First-principles data

Q: What does r²SCAN give for Ni substituting for Al at the Σ3 (112)[1$\bar{1}$0] symmetric tilt grain boundary in CsCl-type NiAl (1.24 solutes per nm² of boundary) (remark: not checked against measurements)?
A: The segregation energy from the same sort of site in bulk NiAl (negative if bound) (most stable site) is -0.44 eV.